Al4 As1 Sb3 [P-43m, No. 215], point defect Ni_{i}, an ordered alloy by r2SCAN+rVV10 with HSE06 band edges (remark: a lower state may be missing; spin-orbit coupling matters here, and is left out; less sure for a partly filled d or f shell; a charge may not be stable) → (2+/1+) defect level above the top of the valence band 0.10 eV, (2+/1+) defect level below the bottom of the conduction band 1.32 eV, (1+/0) defect level above the top of the valence band 0.29 eV, (1+/0) defect level below the bottom of the conduction band 1.14 eV
bare Si0.5Ge0.5(100) in the p(2×2) buckled-dimer reconstruction, C atom (in C4H10Ga; bonded to 2 H, C and Ga; one of 2 alike) of reacted GaEt3 (split into C4H10Ga (on Ge) and C2H5 (on Si)), coverage 0.82 per nm² by HSE06 ΔSCF on r2SCAN+rVV10 geometries (remark: its lab check passed, but had no case like this; one random arrangement of the alloy; other products may be lower) → C 1s core-level binding energy (CLBE, from the surface's pre-adsorption vacuum level, aligned to one measured peak) 288.79 eV
bare W(110), intact adsorbed WF6, coverage 0.88 per nm² by r2SCAN on r2SCAN+rVV10 geometries (remark: at best metastable, as a reacted form is lower) → WF after adsorption 5.52 eV
low-density a-InGaZnO4 model with ρ = 4.75 g·cm⁻³, O atom (bonded to 2 In, 1 Ga and 1 Zn; to 1 In, 1 Ga and 1 Zn without the defect; 3.23 Å from the defect) at an O vacancy (charge 0; the missing O was bonded to 2 In and 1 Ga; nearest metals Ga at 1.4 Å, In at 2.0 Å, In at 2.0 Å, Ga at 3.1 Å and Zn at 3.1 Å) by LAK on r2SCAN geometries (remark: such values missed their lab check; a learned potential made the glass) → ¹⁷O NMR quadrupolar coupling parameter C_Q 3.51 MHz
adsorbate-free CoSi2(111) cut to expose an intact Si-Co-Si sandwich layer, F atom (bonded to Mo, and to Si of the surface; one of 3 alike) of intact adsorbed MoF6, coverage 0.91 per nm² by r2SCAN ΔSCF on r2SCAN+rVV10 geometries (remark: not checked against measurements; partly dissociated, with a bond stretched by over 18%; at best metastable, as a reacted form is lower) → ΔBE(F 1s) vs. F bonded to Mo in MoF6(g) (adsorbate-free surface work function Φ added) -2.16 eV, F 1s BE shift, initial-state part (adsorbate-free surface WF added, reference: F bonded to Mo in gas-phase MoF6) -0.08 eV, F 1s BE shift due to final-state effects, referenced to F bound to Mo in MoF6 vapor (WF of the adsorbate-free surface added to the BE) -2.08 eV
α-quartz SiO2(0001) at a coverage of 9.7 F nm⁻², etch step (*O)SiF3 + CF4(g) → *OCF3 + SiF4(g) (CF4 breaking the last Si-O back bond; once the site has reacted with 1 HF), 1.44 nm² cell by HSE06-D3(BJ)//r2SCAN+rVV10 (remark: one edge is a state of the slab's back) → calculated electronic band gap of the thin slab prior to the step, with surface states included 7.74 eV, E_HOMO − E_vac of the slab before reaction -10.19 eV, slab conduction band minimum (CBM) including surface states, relative to vacuum, before reaction -2.46 eV, calculated transition-state bandgap of the thin slab with surface states 4.09 eV, calculated E_g (thin slab with surface states, after the step, any gaseous product desorbed) 7.68 eV, slab HOMO energy vs. vacuum after reaction, with any gas-phase product removed -10.11 eV
monoclinic zirconium dioxide [P21/c, No. 14], point defect Ba_{Zr}, net spin 1 μB at charge -1 and 0 μB at charge -2 by HSE06 (remark: one charge is never the lowest (negative U); such energies were too low in their lab check) → classical (Franck-Condon) emission energy for radiative electron capture at charge -1 2.19 eV, vertical photoionisation energy for electron release from charge state -2 5.04 eV
BaTiO3 in the perovskite structure with 4 La and 4 Al substituting for Ba and Ti, respectively, per 8 f.u., one quasi-random cell, stress-free, space group Cc, pseudocubic axes a ≤ b ≤ c by PBEsol on r2SCAN+rVV10 geometries (remark: this method missed its lab check) → aa component of the electronic dielectric tensor 5.54, bb component of the electronic dielectric tensor 5.54, c-axis electronic dielectric constant 5.55
SiH4 on EtCp-covered Ni/Si-terminated NiSi(111) (1.9 EtCp per nm²), 1.54 nm² cell by rev-vdW-DF2 (remark: an adsorbed state may be short-lived) → max. Si-H bond length (adsorbate) 1.50 angstrom
cobalt [P63/mmc, No. 194], in biaxial tension in (0001), equal strains in the plane, free along its normal by PBEsol → M_biaxial (small-strain limit) 535 GPa
diamond cubic Si [Fd-3m], C on Si's site next to Te on Si's site, charge +1, spin 1/2, about C3v symmetry, nucleus: Si with 4 Si at 2.35 to 2.36 Å, 8.29 Å from the atom with the most spin, mean of 3 alike by r2SCAN on HSE06 geometries (remark: sensitive to the k-mesh) → Voronoi spin population of the atom 0.005 electrons
cubic lanthana, point defect B_{O} by r2SCAN (remark: may be far off, from a poor partition) → net atomic charge of B from Bader analysis, defect charge state +5 2.39 e, net atomic charge of B from Bader analysis, defect charge state +4 2.38 e, net atomic charge of B from Bader analysis, defect charge state +3 1.06 e, net atomic charge of B from Bader analysis, defect charge state +2 1.04 e, net atomic charge of B from Bader analysis, defect charge state 0 -0.51 e, net atomic charge of B from Bader analysis, defect charge state -1 -0.94 e